Simulation summary

Q: What does DFT (PBEsol) give for Zr3Mn3Ge2Si (P-62m)?
A: The elastic tensor component C13 is 67.31 GPa, the elastic tensor component C33 is 151.8 GPa, the elastic tensor component C44 is 115.7 GPa, the largest atomic spin magnetic moment is 2.310 μB, the Poisson's ratio (Voigt–Reuss–Hill average) is 0.175 and the aggregate compressional wave velocity V_P is 5.250 km s⁻¹.

Q: What does DFT-LDA give for Rb2CdCl2Br2 (I4/mmm)?
A: The electron effective mass is 0.41 m0.

Q: What does DFT (PBEsol) give for MgZn2Hg2Se2Te3 (P1)?
A: The electron effective mass is 0.04 m0.

Task: estimate the DFT (PBEsol) result for Hf5Ru4Ni (P4/mmm).
Answer: V/N 16.3 Å^3/atom